* Y2FeSbO7 in Imma, orthorhombic: r2SCAN+U bulk elastic modulus 188 GPa
* Ca3Cu4Si4 (calcium copper silicide) in Immm, orthorhombic: r2SCAN meta-GGA bulk elastic modulus 86 GPa
* BiIrS in P213: r2SCAN meta-GGA bulk elastic modulus 137 GPa
* DyCu2Al in P63/mmc: r2SCAN meta-GGA bulk elastic modulus 95 GPa
* intermetallic Mn4Fe2Ga3 in P-3m1, trigonal: r2SCAN meta-GGA bulk elastic modulus 98 GPa
* KPb4S5 in I4/m: r2SCAN+rVV10 bulk elastic modulus 51 GPa
* CuVO4 (copper vanadium oxide) in Imma, orthorhombic: r2SCAN+U+rVV10 bulk elastic modulus 106 GPa
* Sc3SbSe2 in C2/c, monoclinic: DFT (PBEsol) bulk elastic modulus 82 GPa
* Zr5N2 (zirconium nitride) in C2/c, monoclinic: r2SCAN meta-GGA bulk elastic modulus 153 GPa
* Hf2N in Pnnm: r2SCAN meta-GGA bulk elastic modulus 199 GPa
* YTa2N4 (yttrium tantalum nitride) in Cmcm, orthorhombic: r2SCAN meta-GGA bulk elastic modulus 268 GPa
* SrFeN2 (strontium iron nitride) in P-1, triclinic: r2SCAN meta-GGA bulk elastic modulus 82 GPa